| Compound | Space group | Theory | Formation energy from the elements [eV/atom] |
|---|---|---|---|
| SeVO4F | C2/c | PBE+U | -1.9 |